Calculated properties

formula & symmetry & method & MCA constant K at the PBEsol level [MJ/m³] & MCA energy per magnetic site at the PBEsol level [meV] & orbital magnetic moment of the most magnetic atom (PBEsol) [μB] \\
\hline
orthorhombic Mn2SnBi & Pnma, no. 62 & PBEsol with spin-orbit coupling in second variation & 0.27 & 0.077 & 0.072 \\